Calculated properties

Q: What does scalar-relativistic r2SCAN give for the isolated neutral Be–F diatomic system (lowest-lying state found, unrestricted orbitals)?
A: The ⟨S²⟩ at 0.05 Å is 0.77, the ⟨S²⟩ at 0.07 Å is 0.77, the ⟨S²⟩ at 0.1 Å is 0.76, the ⟨S²⟩ at 0.125 Å is 0.75, the ⟨S²⟩ at 0.15 Å is 0.75 and the ⟨S²⟩ at 0.2 Å is 0.75.

Task: estimate the scalar-relativistic r2SCAN result for the isolated neutral Ti–Pd diatomic system (lowest-lying state found, unrestricted orbitals).
Answer: ⟨S²⟩ at 2 Å 2.02

Q: What does scalar-relativistic r2SCAN give for an isolated pair of neutral Ca and Zr atoms (lowest electronic state found, spin-unrestricted)?
A: The ⟨S²⟩ at 0.6 Å is 2.01, the ⟨S²⟩ at 0.7 Å is 0.00, the ⟨S²⟩ at 0.8 Å is 2.01, the ⟨S²⟩ at 0.9 Å is 2.01, the ⟨S²⟩ at 1 Å is 6.01 and the ⟨S²⟩ at 1.1 Å is 6.01.

Q: What does scalar-relativistic r2SCAN give for an isolated pair of neutral Ca and Ga atoms (lowest electronic state found, spin-unrestricted)?
A: The ⟨S²⟩ at 0.2 Å is 3.76, the ⟨S²⟩ at 0.25 Å is 3.76, the ⟨S²⟩ at 0.3 Å is 0.75, the ⟨S²⟩ at 0.35 Å is 0.75, the ⟨S²⟩ at 0.4 Å is 0.75 and the ⟨S²⟩ at 0.45 Å is 0.75.